chalcopyrite InAgTe<sub>2</sub> by TASK -> calculated band-gap energy 0.95 eV [measured: band gap 0.95 eV (chalcopyrite)]
anhydrous copper nitroprusside (CuFeC<sub>5</sub>N<sub>6</sub>O) by WC -> largest single-site spin moment (m<sub>max</sub>) 0.632 μ_B
Bi<sub>2</sub>Ga<sub>4</sub>AsSb (space group P3m1, No. 156) by DFT-HSE06 -> calculated band-gap energy 0.00 eV
Sr2Au3Ge (space group R-3m), +0.75% biaxial strain in the (0001) plane by DFT-HSE06 -> calculated band-gap energy 0.00 eV
ZnMg<sub>3</sub>O<sub>4</sub> (space group P3m1, No. 156) by PBEsol+D3(BJ) -> enthalpy of formation -2.38 eV atom⁻¹
LaZrCo2Sn2 (space group P-3m1), on the lattice of LaZrCo2Ge2 by DFT-r2SCAN (remark: without LO-TO splitting) -> highest Γ-point phonon frequency 258 1/cm
Zr<sub>2</sub>N<sub>2</sub>O (space group C2/m, No. 12) by SevenNet-l3i5 (machine-learned potential) -> atomic volume 15.2 Å3/atom
Ge<sub>5</sub>Si (space group I-4m2, No. 119) by DFT-HSE06 -> unit-cell parameter a 3.980 Å, unit-cell edge length c 16.88 Å, density ρ 4.859 g/cm3, nearest-neighbor distance averaged over all atoms 2.430 Å, shortest Ge–neighbor distance in the first coordination shell 2.413 Å, largest Ge–ligand distance in the first coordination shell 2.451 Å
Ga<sub>3</sub>TeSe<sub>2</sub> (space group Cm, No. 8) by HSE06+D3(BJ) -> calculated band-gap energy 1.33 eV
GaCoPdSc (space group F-43m, No. 216) by DFT-r2SCAN (remark: not the ground state) -> net spin moment 0.27 μ_B/atom
AlBN2 (space group R3m), at 4.5 GPa by B1WC -> calculated smallest valence-to-conduction band gap at the same k-point 5.286 eV
TaHfWMo (space group P4mm) by DFT-HSE06 -> N(E) within ~0.2 eV of E<sub>F</sub> 0.975 states/eV per atom, average Fermi velocity 5.502 10⁵ m/s